DFT results

compound  case  theory  remark  Bader charge of H [e]
H_O in a-InGaO (In:Ga = 1:5)  0 charge state, H–Ga and H–In bond lengths 1.51 and 2.17 Å, shortest H···O distance 2.13 Å  DFT-r2SCAN  a learned potential made the glass  -0.36